DFT results

Calculations on a surface Si atom (bonded to 3 Si, and to C of the adsorbate; 2.0 Å below the adsorbate-free surface's top heavy atom) beside reacted InMe3 (split into C2H6BrIn (with Br from the slab, with no bond to the surface) and CH3 (on Si)) on (2×1)-reconstructed Si(100) surface with each dimer atom capped by one Br (areal coverage of 0.85 per square nanometer) with r2SCAN+rVV10 (remark: other products may be lower) yield a shortest Si–Si bond of 2.36 Å, a length of the longest silicon–silicon bond of 2.41 Å and a silicon–carbon bond distance to the adsorbate of 1.87 Å.